{"formula": "hexagonal ZnWN2", "sg": "P63/mmc", "xc": "r²SCAN", "volume [Å³/atom]": 9.9}
{"formula": "tetragonal HfPd6Al", "sg": "P4/mmm", "case": "neutral Al vacancy (V_{Al}), supercell of 32 atoms", "xc": "r²SCAN+SOC", "density of states within about 0.4 eV of the Fermi level [states/eV per atom]": 0.605}